First-principles data

According to PET-OMat-S (machine-learned potential), Sc4CdCu2Zn (space group R-3m) ((0001) biaxial strain, ε = +0.75%) has a V/N of 19.1 A^3/atom.
According to DFT (PBEsol), Rb6Fe2O5 (space group Cm) has a V/N of 21.8 A^3/atom.